Calculated properties

- C-substituted BAs (F-43m, B-site dopant fraction 6.25%, dopant concentration 2.3×10²¹ cm⁻³), periodic array of neutral dopants, at the undoped r2SCAN lattice, no spin-orbit coupling: r²SCAN (remark: not checked against measurements) ΔE of the lowest split CBM level (doped minus undoped) -0.214 eV, fraction of conduction-band-edge spectral weight in the lowest of the split levels 87 %, conduction band edge shift ΔE_c on doping (second-lowest split level) 0.644 eV, fraction of conduction-band-edge spectral weight in the second lowest of the split levels 11 %
- reaction CoCp(CO)2* → Co(cyclo[CCHCHCHCH])(CO)2* + H* on Co/Si-terminated CoSi(100) precovered with 6.4 Cl per nm², 1.56 nm² cell: RPBE//rev-vdW-DF2 (remark: the surface itself rearranges; the layer rearranges into a higher form than its reference, and a lower one may exist; the reactant is unbound in this method, so this means little) activation energy from the adsorbed reactant 1.02 eV
- reaction Ni(CH2CHCH2)(Cp)* → Ni(CH2CHCH)(Cp)* + H* on Ni-terminated δ-Ni2Si(100) (axes b < a < c) precovered with 7.6 H per nm², 1.05 nm² cell: rev-vdW-DF2 (remark: this method missed its lab check on clean surfaces' barriers; the barrier may be too high, as the path starts above the reactants' lowest state; the layer rearranges into a higher form than its reference, and a lower one may exist) transition-state level on the energy profile, with the gas-phase reactant as zero -0.91 eV
- Si–Si bond oxidation in Si(SiH3)F2-SiH3 (Si cluster model) by aqueous HO2⁻, 6 further explicit waters, etchant at 1 mol/L, multistep oxidation: ωB97M-V/SMD//B3LYP-D4 (remark: this method missed its lab check) electronic energy of the entrance-channel complex relative to the separated-reactant asymptote -38.4 kJ mol⁻¹, electronic energy of adduct IM1 with respect to the separated reactants -53.9 kJ mol⁻¹, electronic energy of TS2 (H transfer) relative to the separated reactants -41.3 kJ mol⁻¹, relative electronic energy of the second intermediate (adduct, separated reactants set to zero) -108.2 kJ mol⁻¹, electronic energy of the third transition state relative to the separated reactants (Si-O forms, Si-Si breaks, O-O breaks and H transfer) -68.9 kJ/mol, relative electronic energy of the product complex (separated reactants set to zero) -665.7 kJ mol⁻¹